Simulation summary

| Formula | Symmetry | Case | Theory | Softest optical mode frequency at q = 0 (negative if unstable) [cm⁻¹] |
|---|---|---|---|---|
| SnGeO4 | Cmmm | - | rigid-ion Morse (force field) | 166.4 |
| LiMg | P-6m2 | -1.5% biaxial strain in the (10-10) plane | CHGNet 0.3.0 (machine-learned potential) | 129.1 |
| CaC2-type SrC2 | - | - | CHGNet 0.3.0 (machine-learned potential) | 144.0 |
| 1T-HfSe2 | P-3m1 | - | DFT (LDA) | 95.80 |
| hexagonal-diamond Ge | - | -2.4% biaxial strain in the (10-10) plane, other dimensions held | GFN1-xTB (tight binding) | 40.10 |
| rock-salt AlN | - | +0.8% biaxial strain in the (111) plane | MEAM (force field) | 420.0 |
| SbI3 | - | sheet, +1.6% biaxial strain in its plane | DFT-r2SCAN | 13.48 |
| Al3PAs2 | Imm2 | at 6 GPa | revPBE+D3(BJ) | 83.05 |